Computed values

[PBEsol] NiSi, (100) film, about 8 Å thick, with Ge for the outermost Si: density of states N(E) averaged over approximately EF ± 0.2 eV = 0.562 states/eV per atom
[PBEsol] VTaSe4 (010) (space group Cmmm), 8.9 Å thick: density of states N(E) averaged over approximately EF ± 0.2 eV = 0.718 states/eV per atom, spin polarization near the Fermi level = 78.64 %, maximum local spin moment = 1.593 μB
[LDA] LuGa3 (space group Pm-3m): density of states N(E) averaged over approximately EF ± 0.2 eV = 0.382 states/eV per atom, average vF = 8.006 10⁵ m/s
[LDA] hexagonal MoP (11-20), 9.7 Å thick: density of states N(E) averaged over approximately EF ± 0.2 eV = 0.917 states/eV per atom